Crystal; Symmetry; System; Method; Electron effective mass m* [mₑ]
ordered GeSe0.5Te0.5; -; nanosheet, uniaxial ε = +3% along the shortest lattice translation; DFT-LDA; 0.09
Li3NbS2Se2; Cmm2, no. 35; -; SCAN; 1.76
AgCNSe; Pnnm, no. 58; fixed AgCNS cell; GGA-PBEsol; 0.60
S; C2/c, no. 15; at 2 GPa; HSE06+D3; 0.69